| Compound | Symmetry | System | Theory | Result |
|---|---|---|---|---|
| tetragonal Ru₃FeGa₂ | #123 | substitutional Cd on the Ga site (Cd(Ga)), sublattice concentration 1/8 | PBEsol+DMFT | maximum PM-phase persistent d-shell moment 2.494 Bohr magnetons; maximum instantaneous local moment of a d shell 2.755 Bohr magnetons |
| rhombohedral LiSn₃BiTe₅ (112̄0) surface | #160 | 6.6 Å thin film | GGA-PBEsol | surface energy 0.45 J m⁻² |
| HfRhCuZn | F-43m | (110) surface, 6.6 Å film | r²SCAN | calculated bandgap 0.00 eV |
| YAP (yttrium monoaluminate) | - | substitutional H on the O site (H(O)) (5-fold site), doped with 4.17% hydrogen | LDA | net spin magnetic moment per cell 1 Bohr magnetons; largest on-site spin moment 0.194 Bohr magnetons |